Calculated properties

claudetite II (As₂O₃) by r2SCAN+rVV10 shifted to the HSE06 gap -> direct absorption onset at α = 1 μm⁻¹ 4.70 eV, theoretical onset energy in excess of the band gap Eg 0.25 eV, direct absorption onset at α = 10 μm⁻¹ 5.11 eV, α_direct at λ = 589 nm 0.00 per μm, ideal PCE at 0.5 μm absorber thickness (direct transitions only) 0.0 %
orthorhombic YPdGe₂ (Immm) by DFT (r2SCAN) -> heat of formation -0.80 eV atom⁻¹
tetragonal Dy₇Co₄InGe₁₂ (P4/m) by DFT (r2SCAN) -> real relative permittivity (n² − k²) at 633 nm 6.8, imaginary part of the dielectric function at 633 nm 22
tetragonal Li₂Ti₂CoIrSi₂ (P-4m2) by DFT (r2SCAN) -> first-order pressure coefficient of the electronic gap 0.3 meV/GPa, theoretical slope of Eg versus the natural logarithm of volume -0.05 eV, theoretical slope of the minimum direct gap vs. ln(V/V0) -0.31 eV, bulk modulus 172 GPa
La2Rh3IrP4 (P-4m2) by DFT (r2SCAN) -> bulk elastic modulus 167 GPa
cubic LiLuNiSn (F-43m) by r2SCAN with spin–orbit coupling -> valence-band spin splitting Δv 40 meV, spin splitting ΔCB 0.00 meV
tetragonal Sr₂Au₄GaAl₃ (P-4m2) by DFT (r2SCAN) -> volume per atom 21.2 Å³/atom
monoclinic Ca₂MoF₈ (C2/m) by r2SCAN+U -> μ0M 0.15 T
BiIn2S4 (Imma) by r2SCAN+rVV10 -> occupation n_3p per S atom 4.6, EF-referenced center of mass of the occupied S 3p partial DOS -4.20 eV
orthorhombic Zr₂N₂Te (Immm) by DFT (r2SCAN) -> K/μ 2.28, longitudinal sound velocity 5.69 km/s, transverse sound velocity 3.00 km/s, average acoustic velocity 3.35 km/s, θD 369 K, lower limit of lattice thermal conductivity 0.89 W m-1 K-1
tetragonal V₃Cr₂Rh (P4/mmm) by DFT (r2SCAN) -> volume per atom 13.0 Å³/atom
K3YBi2S6 (C2/m) by r2SCAN+rVV10 shifted to the HSE06 gap -> direct absorption onset at α = 1 μm⁻¹ 3.31 eV, theoretical onset energy in excess of the band gap Eg 0.47 eV, direct absorption onset at α = 10 μm⁻¹ 3.39 eV, α_direct at λ = 589 nm 0.00 per μm, ideal PCE at 0.5 μm absorber thickness (direct transitions only) 2.1 %
hexagonal Zr₃ZnAl₃Ge₂ (P-62m) by DFT (r2SCAN) -> (ρλ)_max (worst transport axis) 31.9 ×10⁻¹⁶ Ω m²
tetragonal VGaAl (I4/mmm) by DFT (r2SCAN) -> plasma energy 4.22 eV, rms electron group velocity at EF 5.39 ×10⁵ m/s, bulk resistivity × electron mean free path 15.4 ×10⁻¹⁶ Ω m², min. plasma freq. 2.09 eV, maximum plasma frequency 4.95 eV, electrical resistivity times electron mean free path (ρ·λ) for transport along the best axis 11.1 ×10⁻¹⁶ Ω m²
Na2VO(SO4)2 (P212121) by r2SCAN+U shifted to the HSE06 gap -> direct absorption onset at α = 1 μm⁻¹ 4.31 eV, theoretical onset energy in excess of the band gap Eg 0.13 eV, direct absorption onset at α = 10 μm⁻¹ 5.45 eV, α_direct at λ = 589 nm 0.00 per μm, ideal PCE at 0.5 μm absorber thickness (direct transitions only) 0.0 %
tetragonal Ti₅Fe₄Ir (P4/mmm) by DFT (r2SCAN) -> shear modulus 73.5 GPa, Young's modulus E 173 GPa, Poisson ratio 0.18, crystallographic density Dx 7.93 g/cc, bulk modulus 86.6 GPa, Ranganathan–Ostoja-Starzewski anisotropy index 0.27
orthorhombic NiRh₄Zn₃ (Pmmm) by DFT (r2SCAN) -> plasma energy 4.35 eV, rms electron group velocity at EF 3.91 ×10⁵ m/s, bulk resistivity × electron mean free path 11.2 ×10⁻¹⁶ Ω m², min. plasma freq. 2.36 eV, maximum plasma frequency 5.74 eV, electrical resistivity times electron mean free path (ρ·λ) for transport along the best axis 6.55 ×10⁻¹⁶ Ω m²
Mg3ZnO4 (Cm) by DFT (r2SCAN) -> average electron effective mass 0.34 m₀
triclinic C₁₈H₂₀CuN₂O₄ (P-1) by r2SCAN+rVV10 -> local magnetic moment on N 0.05 μ_B, local magnetic moment on Cu 0.64 μ_B
orthorhombic Ba₂ZnAs₂ (Ibam) by r2SCAN+rVV10 -> average volume of barium atoms by Bader partitioning 29.4 Å3, average volume of zinc atoms by Bader partitioning 14.6 Å3, average volume of arsenic atoms by Bader partitioning 38.8 Å3
tetragonal Ag₂AlGeSe₄ (I-4) by r2SCAN+rVV10 -> d ln μ/d ln V of the magnetic moment μ 1.96, bulk modulus 55.3 GPa
cubic Mg₂Pd₆H (Fm-3m) by DFT (r2SCAN) -> bare intraband plasma frequency ħω_p 5.35 eV, −ε′/ε″ (633 nm) 0.05, solar absorptance of an opaque sample 38 %, visible transmittance T_vis at a film thickness of 10 nm 26 %, interband ε2 averaged over 800–2500 nm 25
cubic BaNiZn₃ (Pm-3m) by DFT (r2SCAN) -> occupation n_5p per Ba atom 6.0, EF-referenced center of mass of the occupied Ba 5p partial DOS -14.05 eV, occupation n_3d per Ni atom 9.1, EF-referenced center of mass of the occupied Ni 3d partial DOS -2.00 eV, occupation n_3d per Zn atom 10, EF-referenced center of mass of the occupied Zn 3d partial DOS -7.26 eV
Ni3Sn(PO4)4 (Pm) by r2SCAN+U -> K/μ 1.17, longitudinal sound velocity 5.68 km/s, transverse sound velocity 3.59 km/s, average acoustic velocity 3.95 km/s, θD 527 K, lower limit of lattice thermal conductivity 1.4 W m-1 K-1